First-principles data

ZnAu₃Ba₄ in Pmm2 | hybrid DFT (HSE06) | computed energy band gap 0.0 eV
Al₄Np in C2/c | DFT-PBEsol (remark: not the ground state) | lattice parameter along the a axis 7.474 Å | lattice constant b 13.72 Å | unit-cell parameter c 4.395 Å
AuMoTi₂ (110) surface in Fm3̄m, t_film = 8.9 Å | DFT-PBEsol | specific surface energy 2.2 J/m²
Zr8CN7 in P4/mmm, neutral Zr vacancy (site 2 of 4), 32-atom cell | HSEsol | near-Fermi-level density of states (DOS, window half-width ≈ 0.4 eV) 0.221 states/eV per atom